VSnS3Se in P3m1
functional: PBE+D3(BJ)
atomic volume: 20.7 Å³/atom

Lu2LaAlO6 in I4/m
functional: PBE+rVV10L
remark: doubtful
hole effective mass mh* harmonically averaged over directions: 1.543 m_0

Th2SbPTe2 in P-4m2, tetragonal, with the lattice vectors of Th2AsPTe2
functional: DFT-r2SCAN
mean nearest-neighbor separation: 3.121 Å
mean distance between the antimony site and the 8 closest atoms: 3.069 Å

Hf2CN in P4/mmm, tetragonal, at a pressure of 8 GPa
functional: DFT-PBEsol
atomic volume: 11.4 Å³/atom

GeTaCSn in Pmm2, orthorhombic
functional: DFT (LDA)
calculated band gap: 0.00 eV

Ge5SiN8 in I-4, -3% biaxial strain in the (100) plane
functional: DFT-PBEsol
c: 6.514 Å
crystal density: 5.565 g cm⁻³
mean nearest-neighbor separation: 1.796 Å
shortest Ge–X distance (X in the first shell): 1.820 Å
distance from germanium to the furthest atom in its first coordination sphere: 1.857 Å
lattice strain perpendicular to the (100) planes: 3.574 %

GeIn2S2Te2 in I-4m2, tetragonal
functional: DFT-r2SCAN
electronic density of states near the Fermi level (within about 0.2 eV): 0.283 states/eV per atom

La2CoCuSb4 in P-4m2, tetragonal
functional: r2SCAN+rVV10
electronic density of states near the Fermi level (within about 0.2 eV): 0.436 states/eV per atom
DOS spin polarization near EF: -20.89 %
largest on-site spin moment: 1.708 μ_B

CaSrO2 in P4/mmm, tetragonal
functional: DFT-PBEsol
atomic volume: 17.3 Å³/atom

RuCo3Si4 in R3, -2% biaxial strain in the (0001) plane
functional: DFT-PBEsol
electronic density of states near the Fermi level (within about 0.2 eV): 0.561 states/eV per atom
DOS spin polarization near EF: -33.39 %
largest on-site spin moment: 0.266 μ_B

lutetium orthotantalate in P21/c, monoclinic
functional: DFT-PBE
remark: doubtful
conduction-band effective mass: 1.60 m_0

CsGaBrF2 in Imm2, orthorhombic
functional: PET-MAD-S 1.6 (machine-learned potential)
atomic volume: 28.3 Å³/atom

CuZnH3 in Pm-3m, at 12 GPa
functional: DFT-PBE
DOS(EF): 0.213 states/eV per atom

GeSi2C3 in P63mc, hexagonal, (11-20) biaxial strain, ε = -1.6%
functional: DFT-PBE
cell length a: 3.115 Å
c: 15.20 Å
crystal density: 4.239 g cm⁻³
mean nearest-neighbor separation: 1.883 Å
shortest Si–X distance (X in the first shell): 1.861 Å
distance from silicon to the furthest atom in its first coordination sphere: 1.910 Å

Ca3GeS in Pnma, orthorhombic
functional: DFT-PBEsol
lowest zone-centre optic mode frequency (negative when imaginary): 37.91 cm⁻¹

SnPtCo2O4 in C2/m, monoclinic, (001) biaxial strain, ε = +1.6%
functional: DFT-PBE
electronic density of states near the Fermi level (within about 0.2 eV): 0.239 states/eV per atom